We ran HSE06 ΔSCF on r²SCAN+rVV10 geometries on a C atom (in C2H6Al; bonded to 3 H and Al) of reacted AlMe3 (split into C2H6Al (on Al and N) and CH3 (on Al)) on bare AlN(10-10) (coverage 1.08 per nm²) (remark: not checked against measurements; other products may be lower) and found that its C 1s core-level shift with respect to C bound to 3 H and Al in gaseous TMA is -0.80 eV.
We ran PBEsol ΔSCF on r²SCAN geometries on Zn_C in diamond (carbon) (charge -2, atom: C with 3 C at 1.49 Å and 1 Zn at 1.79 Å, 1.8 Å from the defect) (remark: such values missed their lab check) and found that its C 1s core-level shift (CLS) referenced to the ideal bulk crystal is -4.10 eV.
When a C atom (bonded to 3 C) of intact adsorbed Ru(EtCp)2 on pristine tungsten (110) substrate (adsorbed at a surface density of 0.88 × 10¹⁴ per cm²) is calculated with r²SCAN ΔSCF on r²SCAN+rVV10 geometries (remark: not checked against measurements; partly dissociated, with a bond stretched by over 18%), the core-level C 1s binding-energy shift (relative to C bonded to 3 C and Ru in gaseous Ru(EtCp)2, after adding the adsorbate-free surface's work function) is -1.15 eV, the initial-state part of the C 1s shift (relative to C bonded to 3 C and Ru in gaseous Ru(EtCp)2, after adding the adsorbate-free surface's work function) is 1.89 eV and the final-state (screening) part of the C 1s shift (relative to C bonded to 3 C and Ru in gaseous Ru(EtCp)2, after adding the adsorbate-free surface's work function) is -3.04 eV.
When a C atom (bonded to 3 H and Al, and to Cu of the surface) of intact adsorbed AlMe3 on pristine copper (111) substrate (adsorbed at a surface density of 1.14 × 10¹⁴ per cm²) is calculated with RPBE ΔSCF on r²SCAN+rVV10 geometries (remark: not checked against measurements), the shift in C 1s binding energy from that of C bonded to 3 H and Al in gaseous trimethylaluminum (TMA), after adding the surface's pre-adsorption work function is -1.33 eV.
When a C atom (in C8H10O2Ru; bonded to 3 H and C; one of 2 alike) of the adsorbed product of the step Ru(dmbd)(CO)3 → Ru(dmbd)(CO)2* + CO* (dmbd = 2,3-dimethylbutadiene) on pristine cobalt (0001) substrate (adsorbed at a surface density of 1.19 × 10¹⁴ per cm²) is calculated with r²SCAN ΔSCF on r²SCAN+rVV10 geometries (remark: not checked against measurements; the product may have lower forms), the core-level C 1s binding-energy shift (relative to C bonded to 3 H and C in gaseous Ru(dmbd)(CO)3, after adding the adsorbate-free surface's work function) is -1.45 eV, the initial-state part of the C 1s shift (relative to C bonded to 3 H and C in gaseous Ru(dmbd)(CO)3, after adding the adsorbate-free surface's work function) is 0.35 eV and the final-state (screening) part of the C 1s shift (relative to C bonded to 3 H and C in gaseous Ru(dmbd)(CO)3, after adding the adsorbate-free surface's work function) is -1.80 eV.
When a C atom (in C10H10ClHf; bonded to H, 2 C and Hf; one of 10 alike) of the adsorbed product of the step O-H* + HfCp2Cl2 → O-Hf(C5H5)2Cl* + HCl on (101) face of alpha-cristobalite SiO2 carrying 4.9 hydroxyls per square nanometre as single silanols (adsorbed at a surface density of 0.61 × 10¹⁴ per cm²) is calculated with PBEsol ΔSCF on r²SCAN+rVV10 geometries (remark: not checked against measurements; the product may have lower forms), the core-level C 1s binding-energy shift (relative to C bonded to H, 2 C and Hf in gaseous HfCp2Cl2) is -0.03 eV.
When a C atom (in C13H17HfO; bonded to 3 C and Hf) of the adsorbed product of the step O-H* + Hf(MeCp)2Me(OMe) → O-Hf(MeCp)2(OMe)* + CH4 on hydroxylated α-Al2O3(0001) slab carrying 15.3 bridging OH groups per square nanometer of surface (adsorbed at a surface density of 0.73 × 10¹⁴ per cm²) is calculated with PBEsol ΔSCF on r²SCAN+rVV10 geometries (remark: not checked against measurements; the product may have lower forms), the core-level C 1s binding-energy shift (relative to C bonded to 3 C and Hf in gaseous Hf(MeCp)2Me(OMe)) is -1.44 eV.
When a C atom (bonded to 3 H and O) of intact adsorbed MeOH on pristine iridium (111) substrate (adsorbed at a surface density of 0.98 × 10¹⁴ per cm²) is calculated with r²SCAN ΔSCF on r²SCAN+rVV10 geometries (remark: not checked against measurements), the core-level C 1s binding-energy shift (relative to C bonded to 3 H and O in gaseous MeOH, after adding the adsorbate-free surface's work function) is -0.94 eV, the initial-state part of the C 1s shift (relative to C bonded to 3 H and O in gaseous MeOH, after adding the adsorbate-free surface's work function) is 1.65 eV and the final-state (screening) part of the C 1s shift (relative to C bonded to 3 H and O in gaseous MeOH, after adding the adsorbate-free surface's work function) is -2.59 eV.
We ran PBEsol ΔSCF on r²SCAN+rVV10 geometries on a C atom (in C2H5O; bonded to 2 H, O and C) of reacted Si(OEt)4 (split into C6H15O3Si (on O and Zn) and C2H5O (on Zn)) on clean amorphous InGaZnO4 (adsorbed at a surface density of 0.86 × 10¹⁴ per cm²) (remark: not checked against measurements; one small patch, and a learned potential made the glass; other products may be lower) and found that its core-level C 1s binding-energy shift (relative to C bonded to 2 H, O and C in gaseous Si(OEt)4) is -0.21 eV.
When a C atom (in C2H4O2; bonded to 3 H and C) of reacted acetic acid (inserted into a surface Si-Si bond) on 2×1-reconstructed Si(100) slab with both atoms of every dimer singly H-terminated (adsorbed at a surface density of 0.85 × 10¹⁴ per cm²) is calculated with r²SCAN ΔSCF on r²SCAN+rVV10 geometries (remark: not checked against measurements; other products may be lower), the C 1s binding energy minus that of C bonded to 3 H and C in gaseous AcOH is -1.88 eV, the C 1s chemical shift in the initial-state approximation, referenced to carbon bonded to 3 H and one C in the free AcOH molecule is -0.02 eV and the final-state contribution to the C 1s core-level shift relative to C bonded to 3 H and C in gas-phase AcOH is -1.86 eV.
When a C atom (in C2H6Al; bonded to 3 H and Al, and to Si of the surface) of reacted AlMe3 (split into C2H6Al (on Ge and Si) and CH3 (on Si)) on pristine Si0.5Ge0.5(100) with buckled dimers in a p(2×2) arrangement (adsorbed at a surface density of 0.82 × 10¹⁴ per cm²) is calculated with PBEsol ΔSCF on r²SCAN+rVV10 geometries (remark: not checked against measurements; one random arrangement of the alloy; other products may be lower), the C 1s core-level shift with respect to C bound to 3 H and Al in gaseous TMA is 0.36 eV.
We ran PBEsol ΔSCF on HSE06 geometries on a C atom (bonded to 4 Si at 1.80 to 1.88 Å; 2.6 Å from the defect's centre; 1.5 Å into the 4H-SiC from the interface at the Si face (0001) of 4H-SiC) at a C dangling bond (backed by three Si, a C adatom on the hollow site) (charge -1; 0.4 Å into the amorphous SiO2 from the interface at the Si face (0001) of 4H-SiC) in a stack of SiO2 on 4H-SiC(0001) and (000-1) (model 3) (remark: atoms' shifts narrowly missed their lab check; one small model of the interface) and found that its shift in the carbon 1s core-electron binding energy from its mean inside the pristine 4H-SiC is -1.21 eV, its initial-state term of the C 1s XPS chemical shift, measured from the mean peak position within the 4H-SiC of the defect-free model is -1.34 eV and its final-state (FS) part of the carbon 1s photoemission line shift from the interior average of the 4H-SiC in the absence of the defect is 0.13 eV.
We ran r²SCAN ΔSCF on r²SCAN+rVV10 geometries on a C atom (bonded to 3 H and N; C-N 1.47 Å; one of 6 alike) of intact adsorbed Ti(NMe2)4 on clean (110)-oriented RuAl surface (adsorbed at a surface density of 1.00 × 10¹⁴ per cm²) (remark: not checked against measurements) and found that its C 1s core-level shift (CLS) from C bonded to 3 H and one N in an isolated TDMAT molecule, referred to the vacuum level by adding the adsorbate-free slab's work function is -0.72 eV, its initial-state part of the C 1s shift (relative to C bonded to 3 H and N in gaseous Ti(NMe2)4, after adding the adsorbate-free surface's work function) is 1.44 eV and its final-state (screening) part of the C 1s shift (relative to C bonded to 3 H and N in gaseous Ti(NMe2)4, after adding the adsorbate-free surface's work function) is -2.16 eV.
We ran HSE06 ΔSCF on r²SCAN+rVV10 geometries on a C atom (bonded to 3 H and N; C-N 1.45 Å; one of 7 alike) of intact adsorbed Hf(NMe2)4 on clean m-HfO2(-111) (adsorbed at a surface density of 0.76 × 10¹⁴ per cm²) (remark: not checked against measurements) and found that its C 1s core-level shift with respect to C bound to 3 H and N in gas-phase Hf(NMe2)4 is -0.41 eV.
When a C atom (bonded to H and 2 C, and to Mo of the surface; C-C 1.45 Å, C-surface Mo 2.20 Å; one of 3 alike) of intact adsorbed aniline on pristine molybdenum (110) substrate (adsorbed at a surface density of 0.89 × 10¹⁴ per cm²) is calculated with r²SCAN ΔSCF on r²SCAN+rVV10 geometries (remark: not checked against measurements), the ΔBE(C 1s) vs. C bonded to H and 2 C in C6H5NH2(g) (heavy-neighbor distances 1.39 and 1.40 Å, adsorbate-free surface work function added) is -0.94 eV, the initial-state part of the C 1s shift (relative to C bonded to H and 2 C in gaseous aniline, 1.39 and 1.40 Å from its heavy neighbours, after adding the adsorbate-free surface's work function) is 1.75 eV and the final-state (screening) part of the C 1s shift (relative to C bonded to H and 2 C in gaseous aniline, 1.39 and 1.40 Å from its heavy neighbours, after adding the adsorbate-free surface's work function) is -2.69 eV.
We ran r²SCAN ΔSCF on r²SCAN+rVV10 geometries on a C atom (in C8H20N2Si; bonded to N and 3 C; C-N 1.48 Å, C-C 1.53 Å) of reacted SiH2(NHtBu)2 (split into C8H21N2Si (on Ru) and H (on Ru)) on pristine ruthenium (0001) substrate (adsorbed at a surface density of 0.63 × 10¹⁴ per cm²) (remark: not checked against measurements; other products may be lower; a charge-transfer final state, so the main line may lie higher) and found that its core-level C 1s binding-energy shift (relative to C bonded to N and 3 C in gaseous SiH2(NHtBu)2, after adding the adsorbate-free surface's work function) is -0.33 eV and its final-state (screening) part of the C 1s shift (relative to C bonded to N and 3 C in gaseous SiH2(NHtBu)2, after adding the adsorbate-free surface's work function) is -1.53 eV.
We ran r²SCAN ΔSCF on r²SCAN+rVV10 geometries on a C atom (in CH3; bonded to 3 H, and to In of the surface) of reacted GaMe3 (split into C2H6Ga (on P) and CH3 (on In)) on clean (110)-oriented InP surface (adsorbed at a surface density of 0.68 × 10¹⁴ per cm²) (remark: not checked against measurements; other products may be lower) and found that its C 1s core-level shift relative to C bonded to 3 H and Ga in gas-phase GaMe3 is -1.69 eV, its initial-state part of the C 1s shift (relative to C bonded to 3 H and Ga in gaseous GaMe3) is 0.40 eV and its final-state (screening) part of the C 1s shift (relative to C bonded to 3 H and Ga in gaseous GaMe3) is -2.09 eV.
When a C atom (in C5H2F5O2; bonded to 3 F and C) of reacted hexafluoroacetylacetone (enol) (split into C5H2F5O2 (on Ti) and F (on Ti)) on clean (100)-oriented TiN surface (adsorbed at a surface density of 0.86 × 10¹⁴ per cm²) is calculated with r²SCAN ΔSCF on r²SCAN+rVV10 geometries (remark: not checked against measurements; other products may be lower), the core-level C 1s binding-energy shift (relative to C bonded to 3 F and C in gaseous Hhfac, 1.32, 1.34, 1.35 and 1.54 Å from its heavy neighbours, after adding the adsorbate-free surface's work function) is -3.80 eV, the initial-state part of the C 1s shift (relative to C bonded to 3 F and C in gaseous Hhfac, 1.32, 1.34, 1.35 and 1.54 Å from its heavy neighbours, after adding the adsorbate-free surface's work function) is -1.12 eV and the final-state (screening) part of the C 1s shift (relative to C bonded to 3 F and C in gaseous Hhfac, 1.32, 1.34, 1.35 and 1.54 Å from its heavy neighbours, after adding the adsorbate-free surface's work function) is -2.68 eV.
We ran PBEsol ΔSCF on r²SCAN geometries on the Mg_Si–H_i center in 4H-carborundum (space group #186) (4H polytype, charge -1, on the Si site with 4 C at 1.88 to 1.89 Å, atom: C with 3 Si at 1.80 to 1.83 Å and 1 Mg at 2.00 Å, 2.0 Å from the defect) (remark: such values missed their lab check) and found that its C 1s XPS chemical shift vs. the equivalent site in the defect-free crystal is -1.51 eV and its C 1s core-level shift with respect to the site-averaged pristine bulk value is -1.54 eV.
We ran HSE06 ΔSCF on r²SCAN+rVV10 geometries on a C atom (in C2H5O; bonded to 3 H and C) of reacted EtOH (split into C2H5O (on Ga) and H (on N)) on bare GaN(10-10) (coverage 1.01 per nm²) (remark: not checked against measurements; other products may be lower) and found that its core-level C 1s binding-energy shift (relative to C bonded to 3 H and C in gaseous EtOH) is -1.32 eV.
We ran r²SCAN ΔSCF on r²SCAN+rVV10 geometries on a C atom (bonded to H and 2 C; one of 5 alike) of intact adsorbed aniline on hydroxylated wurtzite ZnO(0001) surface with 5.6 OH per nm² in bridge sites (adsorbed at a surface density of 0.92 × 10¹⁴ per cm²) (remark: not checked against measurements; the slab has an unscreened polarization field; a bond of the surface opens) and found that its core-level C 1s binding-energy shift (relative to C bonded to H and 2 C in gaseous aniline, 1.39 and 1.40 Å from its heavy neighbours) is -1.42 eV, its initial-state part of the C 1s shift (relative to C bonded to H and 2 C in gaseous aniline, 1.39 and 1.40 Å from its heavy neighbours) is -0.05 eV and its final-state (screening) part of the C 1s shift (relative to C bonded to H and 2 C in gaseous aniline, 1.39 and 1.40 Å from its heavy neighbours) is -1.37 eV.
We ran HSE06 ΔSCF on r²SCAN+rVV10 geometries on a C atom (in C2H11AlHfN3; bonded to 3 H and Al; C-Al 2.00 Å) of the adsorbed product of the step Hf-N-H* + AlMe3 → Hf-N-AlMe2* + CH4 (earlier: HfCl4 binds at N-H and loses Cl as HCl, then NH3 replaces the grafted group's Cl with NH2, releasing HCl (three times)) on β-Si3N4(0001) with 6.0 NH2 and 6.0 NH per nm² (coverage 0.67 per nm²) (remark: not checked against measurements; the product may have lower forms) and found that its C 1s core-level shift with respect to C bound to 3 H and Al in gaseous TMA is -2.40 eV.
When a C atom (bonded to H, 2 C and Mg; one of 5 alike) of intact adsorbed MgCp2 on clean (010) face of orthorhombic NiSi (Pnma, shortest axis b) (adsorbed at a surface density of 0.89 × 10¹⁴ per cm²) is calculated with r²SCAN ΔSCF on r²SCAN+rVV10 geometries (remark: not checked against measurements; the thin slab distorts; the surface is metastable, as it has a lower form; partly dissociated, with a bond stretched by over 18%; at best metastable, as a reacted form is lower; a charge-transfer final state, so the main line may lie higher), the core-level C 1s binding-energy shift (relative to C bonded to H, 2 C and Mg in gaseous MgCp2, after adding the adsorbate-free surface's work function) is -0.89 eV and the final-state (screening) part of the C 1s shift (relative to C bonded to H, 2 C and Mg in gaseous MgCp2, after adding the adsorbate-free surface's work function) is -1.59 eV.
We ran PBEsol ΔSCF on r²SCAN+rVV10 geometries on a C atom (in C2H6NSi; bonded to 3 H and N; one of 2 alike) of reacted SiH3(NMe2) (split into C2H6NSi (on Rh) and 3 × H (on Rh)) on pristine rhodium (111) substrate (adsorbed at a surface density of 1.01 × 10¹⁴ per cm²) (remark: not checked against measurements; other products may be lower; the hole is probably overscreened in this small cell; a charge-transfer final state, so the main line may lie higher) and found that its core-level C 1s binding-energy shift (relative to C bonded to 3 H and N in gaseous SiH3(NMe2), after adding the adsorbate-free surface's work function) is -0.51 eV.